Calculated properties

LDA+SOC predicts that MoWV2Te8 (Pmm2) (remark: doubtful) has an electronic DOS in a window of about ±0.4 eV centered on the Fermi energy of 0.553 states/eV per atom.
PBE predicts that Nb5TaN6 (P-6m2) has an electronic DOS in a window of about ±0.4 eV centered on the Fermi energy of 0.207 states/eV per atom.
GFN1-xTB (tight binding) predicts that Si3C2Ge (Cmc21) (at 4 GPa) (remark: doubtful: it relaxed to a cell whose proportions differ from the given one's by over 8%) has an electronic DOS in a window of about ±0.4 eV centered on the Fermi energy of 0.287 states/eV per atom.
PBEsol gives Mn2TeO6 (P42/mnm) (remark: doubtful) an electronic DOS in a window of about ±0.4 eV centered on the Fermi energy of 0.232 states/eV per atom and a spin polarization near EF of 2.98 %.
LDA gives Zr4Hf3N7 (Immm) an electronic DOS in a window of about ±0.4 eV centered on the Fermi energy of 0.317 states/eV per atom.
RPBE predicts that Al5InN4As2 (Cm) (-1.2% uniaxial strain along [001]) has an electronic DOS in a window of about ±0.4 eV centered on the Fermi energy of 0.044 states/eV per atom.
PBE predicts that Si6CGe5 (P3m1) (+3% (0001) biaxial strain, out-of-plane dimension fixed) has an electronic DOS in a window of about ±0.4 eV centered on the Fermi energy of 0.080 states/eV per atom.
MS2 predicts that Cu6SeS5 (P3m1) (+4.5% shear strain between [0001] and [1-100]) has an electronic DOS in a window of about ±0.4 eV centered on the Fermi energy of 0.325 states/eV per atom.
PBE+D3 predicts that AlGa5N5P (P3m1) (+1.5% biaxial strain parallel to (0001)) has an electronic DOS in a window of about ±0.4 eV centered on the Fermi energy of 0.045 states/eV per atom, a ΔE vs. the undeformed cell of 5.665 meV atom⁻¹ and a mean biaxial stress (tension positive) of 4.650 GPa.
PBE gives NbW2RuO8 (Cmmm) (remark: doubtful) an electronic DOS in a window of about ±0.4 eV centered on the Fermi energy of 0.317 states/eV per atom.
PBE predicts that W5V2N7 (Amm2) (shear strain of +4.5% between the [010] and [001] directions) has an electronic DOS in a window of about ±0.4 eV centered on the Fermi energy of 0.508 states/eV per atom, a ΔE vs. the undeformed cell of 14.52 meV atom⁻¹ and a τ_shear of 10.38 GPa.
r2SCAN+rVV10 predicts that Ge2SbInTe5 (P3m1) has an electronic DOS in a window of about ±0.4 eV centered on the Fermi energy of 0.233 states/eV per atom.